{"compound": "HfO2", "space_group": "Pca21", "system": "La on Hf's site next to La on Hf's site, charge -1, spin 1/2, about C1 symmetry, nucleus: La with 8 O at 2.22 to 3.01 Å, part of the defect, 6.37 Å from the atom with the most spin", "method": "PBEsol on HSE06 geometries", "remark": "this charge is never the stable one; the defect's images may have set the spin's place; the electron may be partly the host's own", "Voronoi spin population of the atom [electrons]": 0.000}